First-principles data

| Crystal | Space group | Method | Average Cs vibrational frequency ωav [cm-1] | Average Rb vibrational frequency ωav [cm-1] | Average Sn vibrational frequency ωav [cm-1] | Average Te vibrational frequency ωav [cm-1] | Average S vibrational frequency ωav [cm-1] |
|---|---|---|---|---|---|---|---|
| CsRbSnTeS2 | C2/m | r2SCAN+rVV10 | 51 | 68 | 142 | 83 | 198 |